Computed values

## ScInN in R-3m
SevenNet-0 (machine-learned potential) results
Hill-averaged shear modulus GH: 8.63 GPa
Young's modulus (Voigt–Reuss–Hill average): 24.15 GPa
elastic stiffness constant C11: 119.2 GPa
elastic stiffness constant C12: 92.45 GPa
elastic stiffness constant C13: 10.55 GPa
elastic stiffness constant C33: 27.91 GPa

## NaRb₂N in C2
MACE-MPA-0 (machine-learned potential) results
remark: doubtful
Hill-averaged shear modulus GH: 6.67 GPa
Young's modulus (Voigt–Reuss–Hill average): 17.60 GPa
Voigt-Reuss-Hill Poisson ratio ν_VRH: 0.318
longitudinal sound speed in the polycrystalline material: 2.983 km/s
polycrystalline shear wave velocity: 1.540 km/s
Debye temperature from elastic wave velocities: 164.0 K

## Ca₃Sc₄O₉ in R3
MACE-MPA-0 (machine-learned potential) results
Hill-averaged shear modulus GH: 54.75 GPa
Young's modulus (Voigt–Reuss–Hill average): 143.4 GPa
elastic stiffness constant C11: 225.2 GPa
elastic stiffness constant C12: 97.19 GPa
elastic stiffness constant C13: 52.83 GPa
elastic stiffness constant C33: 276.2 GPa

## Y₂PtAg in Fm-3m
PET-OMAD-S (machine-learned potential) results
Hill-averaged shear modulus GH: 36.28 GPa
Young's modulus (Voigt–Reuss–Hill average): 96.88 GPa
elastic stiffness constant C11: 138.1 GPa
elastic stiffness constant C12: 78.07 GPa
elastic stiffness constant C44: 41.19 GPa
Voigt-Reuss-Hill Poisson ratio ν_VRH: 0.335

## HfZr2S6 in C2/m
MACE-MPA-0+D3(BJ) (machine-learned potential) results
Hill-averaged shear modulus GH: 24.85 GPa
Young's modulus (Voigt–Reuss–Hill average): 63.64 GPa
Voigt-Reuss-Hill Poisson ratio ν_VRH: 0.280

## SrCaNiGa in R3m
SevenNet-l3i5 (machine-learned potential) results
Hill-averaged shear modulus GH: 6.89 GPa
Young's modulus (Voigt–Reuss–Hill average): 17.56 GPa
elastic stiffness constant C11: 29.12 GPa
elastic stiffness constant C12: 14.17 GPa
elastic stiffness constant C13: 3.52 GPa
elastic stiffness constant C33: 21.30 GPa

## Ge₄F₄I₃Br in Cm
rVV10 results
Hill-averaged shear modulus GH: 9.11 GPa
Young's modulus (Voigt–Reuss–Hill average): 23.09 GPa
maximum zone-centre phonon frequency ω_max of the modelled cell: 424.6 cm^-1
Voigt-Reuss-Hill Poisson ratio ν_VRH: 0.267

## PtPN in P213
MACE-MPA-0 (machine-learned potential) results
Hill-averaged shear modulus GH: 40.85 GPa
Young's modulus (Voigt–Reuss–Hill average): 111.2 GPa
maximum zone-centre phonon frequency ω_max of the modelled cell: 469.0 cm^-1
mixing enthalpy with respect to Pa-3 PtN₂ and Pa-3 PtP₂: 69.42 meV atom⁻¹
Voigt-Reuss-Hill Poisson ratio ν_VRH: 0.361
longitudinal sound speed in the polycrystalline material: 4.257 km/s

## CsTaO₃ in Pm-3m
PBEsol results
Hill-averaged shear modulus GH: 128.1 GPa
Young's modulus (Voigt–Reuss–Hill average): 315.1 GPa
elastic stiffness constant C11: 389.5 GPa
elastic stiffness constant C12: 97.32 GPa
elastic stiffness constant C44: 117.3 GPa

## Zr₂RuN₃ in P-3m1
PET-OMat-S (machine-learned potential) results
Hill-averaged shear modulus GH: 137.3 GPa
Young's modulus (Voigt–Reuss–Hill average): 350.6 GPa
elastic stiffness constant C11: 458.0 GPa
elastic stiffness constant C12: 151.6 GPa
elastic stiffness constant C13: 192.5 GPa
elastic stiffness constant C33: 371.6 GPa

## Rb₂CaMgAs₂ in P-4m2
PBEsol results
Hill-averaged shear modulus GH: 14.56 GPa
Young's modulus (Voigt–Reuss–Hill average): 36.55 GPa
elastic stiffness constant C11: 52.93 GPa
elastic stiffness constant C12: 11.32 GPa
elastic stiffness constant C13: 14.98 GPa

## Sr2SI2 in R-3m
vdW-DF3-opt2 results
Hill-averaged shear modulus GH: 11.35 GPa
Young's modulus (Voigt–Reuss–Hill average): 28.58 GPa
elastic stiffness constant C11: 45.17 GPa
elastic stiffness constant C12: 11.89 GPa
elastic stiffness constant C13: 10.48 GPa